Task: estimate the rev-vdW-DF2 result for an ordered monolayer of the thiol C11H25NS (R-SH → RS* + ½ H2, R = 11-aminoundecyl) on pristine (110) facet of Ta (molecular coverage 5.21 nm⁻², 2 per periodic cell).
Answer: number of gauche torsions along the tails, Ng 0 per cell, average number of bonds anchoring the adsorbate to the surface 3.5 per molecule and avg. bond length, adsorbate S to substrate Ta 2.53 Å